DFT-PBEsol gives AuInSe2 (P3m1) a mean atomic volume of 28 Å³/atom.